Calculated properties

* a-SiO2 with a surface OH coverage of 4.1 per nm², reaction [CH3O3S]* + Ru(tmm)(CO)3 → [CH3O3S]Ru(tmm)(CO)2* + CO (Ru(tmm)(CO)3 = tricarbonyl(trimethylenemethane)ruthenium) at a full inhibitor layer of methanesulfonic acid (bound by MeSO3H + OH* → CH3SO3* + H2O; 3.4 per nm²), less one molecule per cell,, supercell area 1.45 nm², p_gas = 10 Pa: transition-state theory on HSE06-D3(BJ)//r2SCAN+rVV10 (remark: not checked against measurements; an unconfirmed saddle; one patch of a glass that a learned potential made; the slab has a lower form; with estimated vibrations) log10 of net reaction events per site per second at 150 °C, disregarding competing reactions -16.0, log10 of net reaction events per site per second at 250 °C, disregarding competing reactions -13.2, log10 of net reaction events per site per second at 350 °C, disregarding competing reactions -11.4